First-principles data

At the GGA-PBEsol level, the band of the O-H stretch of hydrogen-bonded OH bonded to Si (one mode per cell) at the reacting site after the step O-HfCl(OH)2* + H2O → O-Hf(OH)3* + HCl (earlier: HfCl4 binds at O-H and loses Cl as HCl, then H2O replaces the grafted group's Cl with OH, releasing HCl (twice)) on α-cristobalite SiO2(101) with a single-silanol density of 4.9 nm⁻² (1.6 nm² per periodic cell) (remark: the product may have lower forms) shows an avg. bond length (stretching bonds) of 1.007 Å.